DFT-LDA run on HgCd2S2Se in R3m finished: bulk modulus = 61 GPa
DFT (PBEsol) run on K4Be4AsP3 in Imm2 finished: bulk modulus = 47 GPa